tetragonal NaAlH4 (101) surface, outermost layer H, subsurface H, Al and H, from the bulk band edges by DFT-HSE06 => CBM depth below vacuum 2.41 eV
AgMgF3 (R-3c), (01-12) surface, ending in AgF over F, from the bulk band edges by DFT-r2SCAN => CBM depth below vacuum 3.78 eV
BaSm2CoO5 (Immm), (013) surface, ending in O over O and Sm, from the bulk band edges by DFT-HSE06 (remark: 4f levels left out) => CBM depth below vacuum 1.41 eV
pyrochlore Bi2Pt2O7 (111) surface, outermost layer 3 O, subsurface BiPt3, from the bulk band edges by DFT-r2SCAN => CBM depth below vacuum 3.82 eV
alpha-NaNH2 (111) surface (Fddd), outermost layer H, subsurface H and N, from the bulk band edges by DFT-HSE06 => CBM depth below vacuum 1.71 eV
Li2GeO3 (100) surface (Cmc21), outermost layer Li, subsurface O, from the bulk band edges by DFT-r2SCAN => CBM depth below vacuum 2.03 eV
Ba8AgBi5 (110) surface (I-4), outermost layer a half-occupied layer of Ag, subsurface Ba, from the bulk band edges by DFT-HSE06 => CBM depth below vacuum 2.33 eV
CsSCN (100) surface (Pnma), outermost layer S, subsurface CsC, from the bulk band edges by r2SCAN+rVV10 => CBM depth below vacuum 1.17 eV